Calculated properties

1. monoclinic magnesium tin zinc oxide (MgSnZn2O4) (Cm), under uniaxial strain of +4.5% in the [001] direction, other dimensions fixed: DFT (LDA) calculated smallest direct gap 1.564 eV
2. trigonal TiMo3S4Te4 (P3m1): rVV10 calculated band gap 0.00 eV
3. monoclinic tin antimonide (Sn5Sb) (Cm), under +2.25% shear between [010] and [100]: DFT-PBE calculated band gap 0.00 eV
4. trigonal LuTiSeO6 (P312), at a pressure of 4 GPa: DFT (r2SCAN) calculated band gap 0.00 eV